compound, space group, functional, remark, Hill-averaged shear modulus GH [GPa], VRH-averaged elastic modulus E [GPa], polycrystalline Poisson's ratio ν (Hill average), "speed of sound (longitudinal, polycrystalline) [km s⁻¹]", vt (polycrystal) [km s⁻¹], Debye characteristic temperature from elastic data [K]
Os2BSb, "P21, monoclinic", SevenNet-l3i5 (machine-learned potential), doubtful: it relaxed to a cell whose proportions differ from the given one's by over 8%, 53.47, 145.6, 0.362, 4.293, 1.998, 266.4